DFT results

* amorphous indium gallium oxide with an atomic In:Ga ratio of 1:2, Ga atom (bonded to 4 O; 3.39 Å from the defect) at interstitial H (charge -1; as a hydroxyl; nearest metals Ga at 2.5 Å, Ga at 2.6 Å, In at 2.6 Å, Ga at 2.8 Å and In at 2.8 Å): LAK on r²SCAN geometries (remark: such values missed their lab check; a learned potential made the glass; metals trap two of the electrons, and in HSE06 such forms are almost never as stable as charge +1; includes a lasting rearrangement of the glass) quadrupole interaction constant C_Q of the ⁷¹Ga nucleus -8.9 MHz